Computed values

When a Ge substitutional on Al (Ge_Al) (11-fold site) in CrPt₂Al₄ [C2/m] (1 of 24 replaced) is calculated with DFT (PBEsol), the ΔE_sub is 1.06 eV.